Simulation summary

crystal & system & theory & remark & result \\
\hline
CuZn(110) contact to InSe monolayer & - & r2SCAN+rVV10 & - & work of separation without relaxation 0.470 J/m^2; interfacial spacing 2.669 Å; work function Φ of the contact 4.875 eV; change in E$_{vac}$ after adding the 2D layer -0.463 eV \\
HfO$_2$(100) (P4$_2$/nmc) (distorted by relaxation)/RuO$_2$(100) (P4$_2$/mnm) stack & - & r2SCAN+rVV10 & an idealized interface; this method failed its lab check & inverse interfacial capacitance density at fixed ionic positions 2.7 m²/F; ΔEOT in the optical (ion-clamped) limit 0.9 Å \\
Nb$_4$N$_5$ contact on β-Ga$_2$O$_3$(001) & - & r²SCAN & - & interface energy 1.18 J/m^2 \\
ErBi contact on Si(110) & - & r²SCAN & - & interface energy 0.88 J/m^2 \\
I4/mmm Gd2BiO2(101) on Pnma PdSi(011) & - & r2SCAN+rVV10 & - & interface separation energy 1.68 J/m^2; shortest nearest-neighbour distance across the interface 1.69 Å; contact potential V$_c$ -2.55 eV \\
Al$_2$O$_3$(01$\bar{1}$2) (R$\bar{3}$c)/TeO$_2$(100) (P4$_1$2$_1$2) stack & - & r2SCAN+rVV10 & - & interface separation energy 0.76 J/m^2; shortest nearest-neighbour distance across the interface 1.87 Å; interface dipole potential 0.62 eV \\
film of HfH$_2$(101) (I4/mmm) on BaTiO$_3$(100) (P4mm) & - & r2SCAN+rVV10 with HSE06 band edges & this method failed a lab check: a barrier's change between two metals on one substrate & electron barrier height 0.03 eV; hole barrier height 3.26 eV \\
substitutional In at the SiO$_2$/Si(001) interface, Si site, dimer model & 1.69×10¹⁴ per cm² & HSE06 & a nearly equal site gives another shift; an idealized interface; this method failed its lab check & E(impurity at interface) − E(impurity in bulk Si) -0.20 eV \\
ZrO$_2$(001) (P4$_2$/nmc)/WSi$_2$(001) (I4/mmm) stack & - & r2SCAN+rVV10 & an idealized interface; this method failed its lab check & inverse areal capacitance of the interface with ions free to relax 0.0 m²/F; relaxed-ion interfacial contribution to the equivalent oxide thickness 0.0 Å \\
Pnma NiSi(111) on Pnma SrZnO2(100) & - & r2SCAN+rVV10 & - & shortest nearest-neighbour distance across the interface 1.59 Å; interface dipole potential 0.95 eV \\
Cu(001) on a Li$_2$CO$_3$(001) substrate & - & r2SCAN+rVV10 with HSE06 band edges & - & electron barrier height 3.62 eV \\
Cu$_2$ZnSiS$_4$(110) (Pmn2$_1$)/Er$_2$O$_2$Se(01$\bar{1}$1) (P$\bar{3}$m1) stack & - & r2SCAN+rVV10 & - & interface separation energy 0.67 J/m^2; shortest nearest-neighbour distance across the interface 1.99 Å; interface dipole potential 0.70 eV \\
1L-GaS/1L-ZrSSe & - & r2SCAN+rVV10 with HSE06 band edges & this method failed a lab check: barrier for holes & band offset VBM(bottom layer) − VBM(top layer) 0.515 eV \\
CoSi contact on AlN(10$\bar{1}$0) & - & r2SCAN with HSE06 band edges & this method failed its lab check & electron barrier height 2.77 eV; hole barrier height 2.83 eV \\
F-43m InP(110) on I-42d CuAlTe2(110), fit 3 & - & r2SCAN+rVV10 & this method missed its lab check & band offset VBM(film) − VBM(substrate) -0.60 eV; band offset CBM(film) − CBM(substrate) -1.11 eV \\
amorphous SiO2/largely crystalline HfO2 with an oxide layer of 50% Sc and 50% Y & - & r2SCAN with HSE06's opening & a learned potential made the glass & calculated slab band gap 5.039 eV \\